[r2SCAN] zinc-blende ZnSe (space group F-43m), Au on Zn's site, net spin 1 μB at charge 0 and 0 μB at charge -1 (remark: such values missed their lab check): emission FWHM at 0 K for electron capture in charge state 0 = 0.13 eV, PL FWHM (0 K, hole capture, initial charge -1) = 0.12 eV
[PBEsol (partly with r²SCAN force constants) + T-matrix] Mg1 O1, Fe-for-Mg substitution (Fe_Mg), charge state +1, 5 unpaired electrons (remark: not checked against measurements; the defect's scattering is probably a little low; a charged defect's resonance can depend on the cell's size; leaves out scattering by the defect's spin or reorientation): first (lowest) phonon-scattering resonance frequency, from phase shifts, whether sharp or broad = 5.9 THz
[r²SCAN+rVV10] hydroxylated monoclinic ZrO2(-111) surface (4.5 bridging OH/nm²), C atom (bonded to 3 H and N; one of 4 alike) of intact adsorbed Hf(NEtMe)4, adsorption density 0.75 nm⁻² (remark: at best metastable, as a reacted form is lower; a bond of the surface opens): shortest C–H bond length = 1.09 angstrom, d_max(C–H) = 1.10 angstrom, length of the C–N bond = 1.48 angstrom, z coordinate relative to the highest non-hydrogen atom of the slab without adsorbate = 1.8 angstrom
[transition-state theory on r²SCAN+rVV10] clean Ni(111), etch step CF4(g) → CF3 (on 1 Ni) + F (on 3 Ni) (CF4 breaking its C-F bond), A = 0.83 nm² per surface cell (remark: not checked against measurements): log10 of the rate per vacant site in s⁻¹ for barrier crossing from the gas phase, 1 Torr and 25 °C = -21.2, log10 of the rate per vacant site in s⁻¹ for barrier crossing from the gas phase, 1 Torr and 250 °C = -10.4, log10 of the rate per vacant site in s⁻¹ for barrier crossing from the gas phase, 1 Torr and 600 °C = -4.3, log10 of the first-order rate constant in s⁻¹ for reaction of the adsorbed reactant at 25 °C = -14.7, log10 of the first-order rate constant in s⁻¹ for reaction of the adsorbed reactant at 250 °C = -2.7
[ωB97X-D3(BJ)] the reactant complex of the gas-phase protolysis InCl3 + (CH3)3CNH2 → In((CH3)3CNH)Cl2 + HCl, singlet: In–Cl distance (bond broken in the reaction) = 2.33 angstrom, bond order (Mayer) of the In–Cl bond broken on going from reactants to products = 0.96, H–N distance (bond broken in the reaction) = 1.02 angstrom, bond order (Mayer) of the H–N bond broken on going from reactants to products = 0.94, indium–nitrogen distance for the bond that the reaction forms = 2.25 angstrom, Mayer bond order of the In–N bond formed in the reaction = 0.44
[r2SCAN] Al1 N1, Sc–N complex (Sc_Al–N_i), charge state -1: Bader charge on a single N atom at 1.0 Å from the defect centre = -1.48 e, Bader charge on a single N atom at 1.5 Å from the defect centre = -1.48 e, mean QTAIM charge q(N) of 2 atoms 2.4 Å from the centre of the defect = -2.28 e, Bader charge on a single Al atom at 2.4 Å from the defect centre = 2.42 e, Bader charge on a single Al atom at 2.5 Å from the defect centre = 2.39 e, Bader charge on a single N atom at 2.9 Å from the defect centre = -2.29 e
[r²SCAN ΔSCF on r²SCAN+rVV10 geometries] bare monoclinic HfO2(001), N atom (in C10H30N5Ta; bonded to 2 C and Ta; one of 3 alike) of reacted Ta(NMe2)5 (split into C8H24N4Ta (on Hf and O) and C2H6N (on Hf)), coverage 0.95 per nm² (remark: not checked against measurements; the surface is metastable, as it has a lower form; includes a rearrangement of the slab; other products may be lower): N 1s binding energy shift with respect to N bonded to 2 C and Ta in gaseous pentakis(dimethylamido)tantalum, average of 5 such atoms = 0.49 eV, initial-state part of the N 1s shift relative to N bonded to 2 C and Ta in gaseous Ta(NMe2)5, a mean over 5 such atoms = 1.55 eV, core-hole screening contribution to the nitrogen 1s shift relative to N bonded to 2 C and Ta in gaseous Ta(NMe2)5, mean of 5 such atoms = -1.06 eV
[r2SCAN] diffusion of the pair of substitutional As and a vacancy on Si sites along the Σ5 (001) twist grain boundary in diamond-cubic Si, charge state 0 (remark: not checked against measurements): [-130] migration barrier = 2.58 eV
[optB88-vdW//rev-vdW-DF2] Ir(CH2CHCH2)2* + O* -> Ir(CH2CHCH2)(CH2CHCH)* + OH* on Ir (100) (remark: this method puts whole depositions too far uphill): ΔrE for separately adsorbed species = -0.39 eV
[r²SCAN+rVV10] a 5-atom Co cluster on α-cristobalite SiO2(101) with 4.9 single silanols per nm², unreacted with the surface (remark: this method missed its lab check; may include a change of the surface itself; rests on an intact structure that is metastable against reacting with the surface; the flat form isn't level): relative energy of the upright or heaped isomer with respect to the flat-lying isomer = -0.75 eV
[RPBE//rev-vdW-DF2] Zr(cyclo[CCHCHCHCH]) adsorbed on Al-terminated D023-ZrAl3(110) (remark: the same calculation in rev-vdW-DF2 missed its lab check): formation energy (reference species: Zr(s), CH4(g), H2(g)) = 5.38 eV
[optB88-vdW//rev-vdW-DF2] decomposition of surface-bound CH3CH2I to surface-bound C2H5 and I on Rh(111) already carrying 5.0 I adatoms per nm², lateral cell area: 1.01 nm² (remark: the same calculation in rev-vdW-DF2 missed its lab check on clean surfaces' barriers; any barrier to entering the layer is left out): apparent activation barrier, referenced to the gas-phase reactant = 0.08 eV
[r²SCAN on PBEsol geometries] Ag (space group Fm-3m, #225), Ag-site Cu impurity at the edge dislocation (b = 1/2⟨110⟩), b = 1/2⟨110⟩, line direction ⟨112⟩, slip plane (111), defect spacing of 9.9 Å along the line (remark: this method missed its lab check): defect–dislocation binding energy, positive for attraction = 0.15 eV
[r²SCAN+rVV10] clean Mo(110), band of the antisymmetric deformation of CH3 bonded to Si (2 modes per cell) at the reacting site before the step F* + SiMe3* → SiMe3F (earlier: SiMe3F dissociates at its bond to F), A_cell = 1.1 nm² (remark: such values missed their lab check in r2SCAN+rVV10): lower end of the band's harmonic frequency range = 1427 1/cm, harmonic vibrational frequency of the band's highest mode = 1441 1/cm
[r²SCAN molecular dynamics] Mo1 S2, S knock-on, 2H, PKA with 3 Mo neighbours, 150 atoms, T = 0 K, r2SCAN+rVV10 lattice, direction [-0.18 -0.82 1 0.12], 50° from the closest bond vector, passing 0.8 Å from the Mo atom 3.9 Å ahead, one run with E_PKA = 24.8 eV: time to peak potential energy = 85.2 fs, recoil atom displacement at peak potential energy = 3.79 angstrom, minimum Mo–Mo pair separation r_min attained in the simulation box = 2.68 angstrom, Mo–S distance of closest approach in the simulation cell = 1.85 angstrom, minimum S–S pair separation r_min attained in the simulation box = 1.67 angstrom
[HSEsol] β-Ga2O3 (space group C2/m, #12), Al–Mg complex (Al_Ga–Mg_Ga), most stable geometry for each charge state (remark: not checked against measurements): relaxation volume of the defect with charge -1, electron chemical potential at the VBM = -0.2 Å³, relaxation volume in charge state -1 with the Fermi level at the conduction band minimum = -7.3 Å³, change in formation energy per unit tensile biaxial strain in the (001) plane for charge state -1 with the Fermi level at the valence band maximum = -1 meV/%, first derivative of the defect formation energy with respect to tensile strain, [100] uniaxial stress, q = -1, Fermi level pinned at the top of the valence band = -3 meV/%
[LAK on r²SCAN geometries] amorphous In-Ga oxide (In:Ga = 2:1), O atom (bonded to 2 In and 1 Ga; 2.92 Å from the defect) at an O vacancy (charge 0; the missing O was bonded to 2 In and 1 Ga; nearest metals Ga at 1.7 Å, In at 1.9 Å, In at 2.4 Å, In at 3.0 Å and Ga at 3.1 Å) (remark: such values missed their lab check; a learned potential made the glass): oxygen-17 quadrupolar coupling C_Q = 4.88 MHz
[r²SCAN-D4/SMD//B3LYP-D4] the aqueous cleavage of the Ti-O bond of Ti(OH)2F-OTi(OH)3 (a cluster model of TiO2) by HCl, 3 further explicit waters, etchant at 1 mol/L, its parts already together, a path on which the metal first binds the new group (remark: this method missed its lab check; includes the metal's uptake of water; the metal may hold too few waters; forms with a further bridge, which can be much lower, were left out): Gibbs free energy of the reactant complex relative to the separated reactants at 25 °C = -37.7 kJ mol⁻¹, Gibbs free energy of the first transition state (Ti-Cl bond formation) relative to the separated reactants at 25 °C = 7.7 kJ mol⁻¹, ΔG(INT) relative to isolated reactants (bond unbroken, new metal-bound group other than H₂O, T = 25 °C) = -19.9 kJ mol⁻¹, free energy of the second transition state (Ti–O bond breaking) relative to the isolated reactants at 25 °C = 8.2 kJ mol⁻¹, Gibbs free energy change from the separated reactants to the product complex at 25 °C = -6.2 kJ mol⁻¹
[rev-vdW-DF2] clean wurtzite ZnO(10-10) slab, ordered monolayer of the thiol C6HF5S (R-SH → RS* + H*, R = pentafluorophenyl, H* on a surface anion), coverage 2.98 molecules nm⁻², 1 per surface cell (remark: not checked against measurements): grafting energy per molecule from the vapour onto the ungrafted surface (favourable when negative) = -2.25 eV, area-normalized reaction energy with respect to the uncoated substrate and the vapor (negative values favorable) = -6.7 eV/nm²
[HSE06] N2 O1 Si2 (space group Cmc2_1, #36), C–O complex (C_N–O_N), charge +1, spin 1/2, about C1 symmetry, nucleus: Si with 1 O at 1.62 Å, 2 N at 1.71 to 1.73 Å and 1 C at 1.82 Å, 1.82 Å from the atom with the most spin (remark: the isotropic part lacks core polarization): smallest-magnitude principal value of the ²⁹Si hyperfine tensor = 33.3 MHz, middle principal silicon-29 HFC value by magnitude = 35.5 MHz, largest-magnitude principal component of A(²⁹Si) = 37.0 MHz
[r²SCAN on HSE06 geometries] alpha-Al2O3, Ag interstitial (Ag_i), charge +2, spin 1/2, about Ci symmetry, nucleus: Al with 6 O at 1.80 to 2.10 Å, 2.87 Å from the atom with the most spin, mean of 2 alike (remark: the isotropic part lacks core polarization): ²⁷Al isotropic hyperfine coupling constant = -4.08 MHz, ²⁷Al anisotropic hyperfine constant b (A∥ = a + 2b) = 0.43 MHz
[RPBE on r²SCAN geometries] Re on W's site in amorphous WSi2, mean over sites (remark: not checked against measurements; a learned potential made the glass): substitution energy with bulk Re and bulk W as reference states = -0.23 eV
[HSE06] bixbyite In2O3 (space group Ia-3), Si on O's site, charge +4, Si relaxed off the site, like an interstitial beside a vacancy: distance r(Si–O) to the 4th nearest O (counting atoms neighbouring Si or its site before relaxation) = 1.65 angstrom, Si–O stretching force constant for the 4th nearest O among the neighbors of Si and of its initial site = 21.0 eV/Å², d(Si–In) for the 2 closest In neighboring Si or its starting site = 2.84 angstrom, spring constant for stretching between silicon and each of the 2 closest indium atoms adjacent to it or to its initial position = 5.7 eV/Å², 3rd shortest Si–In distance, counting neighbors of Si and of its unrelaxed position = 2.88 angstrom, stretching constant k(Si–In) for the 3rd nearest In among atoms neighboring Si or its starting site = 4.3 eV/Å²
[HISS] O vacancy near the a-SiO2/monolayer-MoS2 interface, 3.2 Å into the amorphous SiO2 from interface 1, total charge 0, reaction: Si-Si + H2O → Si-OH + H-Si (remark: one path at one site in one model; an end point may not be fully relaxed; may include a change elsewhere in the stack; not checked against measurements): energy at the top of the minimum-energy path relative to the unreacted neutral site and isolated H2O = 0.96 eV, final-state energy, EFS, with the bare neutral site and H2O in the gas phase as the energy zero = -1.68 eV